DFT results

crystal & case & method & remark & initial-state Zn 1s binding-energy shift (relative to its element's mean in the defect-free film) [eV] & initial-state Zn 1s binding-energy shift (relative to the same atom without the defect) [eV] \\
\hline
amorphous InGaZnO4 of low density (5.24 g/cm³) & Zn atom (bonded to 3 O; 2.33 Å from the defect) at interstitial H (charge -1; as a hydroxyl; nearest metals Zn at 2.3 Å, Zn at 2.6 Å, In at 2.9 Å, In at 3.0 Å and In at 3.3 Å) & r2SCAN & not checked against measurements; a learned potential made the glass; metals trap two of the electrons, and in HSE06 such forms are almost never as stable as charge +1; without the cell's charged background, about 0.2 eV higher per unit of positive charge; with the core hole its sign may differ & 0.78 & -0.03 \\
amorphous In-Ga-Zn oxide (In:Ga:Zn = 1:2:1) & Zn atom (bonded to 4 O; 3.18 Å from the defect) at an O vacancy (charge +2; the missing O was bonded to 1 In and 2 Ga; nearest metals In at 1.8 Å, Ga at 2.1 Å, Ga at 2.9 Å, Zn at 3.2 Å and Ga at 3.3 Å) & r2SCAN & not checked against measurements; a learned potential made the glass; without the cell's charged background, about 0.2 eV higher per unit of positive charge; with the core hole its sign may differ & 0.37 & 0.41 \\
amorphous 1:1:4 indium-gallium-zinc oxide & Zn atom (neighbours O at 1.88, 1.95, 1.99 and 2.00 Å; nearest metal Zn at 2.70 Å; 3.9 Å from the defect) at interstitial H (charge +1; as a hydroxyl; nearest metals Zn at 2.5 Å, In at 2.6 Å, Ga at 2.7 Å, In at 2.8 Å and Zn at 2.9 Å) & r2SCAN & not checked against measurements; a learned potential made the glass; without the cell's charged background, about 0.2 eV higher per unit of positive charge; with the core hole its sign may differ & -0.41 & -0.52 \\
amorphous 2:1:3 indium-gallium-zinc oxide & Zn atom (bonded to 4 O; 3.47 Å from the defect) at an O vacancy (charge +2; the missing O was bonded to 2 In, 1 Ga and 1 Zn; nearest metals In at 2.4 Å, In at 2.5 Å, Zn at 2.6 Å, Ga at 2.8 Å and Zn at 2.9 Å) & r2SCAN & not checked against measurements; a learned potential made the glass; without the cell's charged background, about 0.2 eV higher per unit of positive charge; with the core hole its sign may differ & -0.10 & -0.07 \\
amorphous 2:1:1 indium-gallium-zinc oxide & Zn atom (bonded to 4 O; 2.73 Å from the defect) at interstitial H (charge -1; as a hydroxyl; nearest metals Ga at 2.4 Å, Zn at 2.5 Å, In at 2.6 Å, Zn at 2.7 Å and Ga at 3.1 Å) & r2SCAN & not checked against measurements; a learned potential made the glass; metals trap two of the electrons, and in HSE06 such forms are almost never as stable as charge +1; includes a lasting rearrangement of the glass; without the cell's charged background, about 0.2 eV higher per unit of positive charge; with the core hole its sign may differ & -0.12 & 0.09 \\
amorphous InZnO_x (In/Zn = 1/3) & Zn atom (bonded to 3 O and 1 H; to 4 O without the defect; 1.80 Å from the defect) at interstitial H (charge -1; as H on metal; nearest metals Zn at 1.6 Å, Zn at 1.8 Å, Zn at 1.8 Å, Zn at 2.5 Å and Zn at 3.3 Å) & r2SCAN & not checked against measurements; a learned potential made the glass; usually not the lowest form at this charge; without the cell's charged background, about 0.2 eV higher per unit of positive charge; with the core hole its sign may differ & 0.55 & 0.21 \\
amorphous 5:1:6 indium-gallium-zinc oxide & Zn atom (bonded to 4 O; 3.47 Å from the defect) at interstitial H (charge -1; as a hydroxyl; nearest metals Zn at 2.3 Å, Zn at 2.4 Å, In at 2.7 Å, In at 2.7 Å and In at 3.1 Å) & r2SCAN & not checked against measurements; a learned potential made the glass; metals trap two of the electrons, and in HSE06 such forms are almost never as stable as charge +1; includes a lasting rearrangement of the glass; without the cell's charged background, about 0.2 eV higher per unit of positive charge; with the core hole its sign may differ & 0.04 & 0.16 \\
amorphous GaZnO_x (Ga/Zn = 5/1) & Zn atom (bonded to 5 O; 3.77 Å from the defect) at an O vacancy holding one H (charge +1; as H on metal; the missing O was bonded to 3 Ga; nearest metals Ga at 2.0 Å, Ga at 2.4 Å, Ga at 2.5 Å, Ga at 3.1 Å and Zn at 3.5 Å) & r2SCAN & not checked against measurements; a learned potential made the glass; without the cell's charged background, about 0.2 eV higher per unit of positive charge; with the core hole its sign may differ & -0.56 & -0.11 \\